formula	case	theory	remark	shortest Au–Se bond length, q = -2 [Å]	Au off-site displacement, q = -2 [Å]
2H-molybdenum diselenide	gold dopant on a molybdenum site	HSE06	this charge state isn't settled	2.44	0.61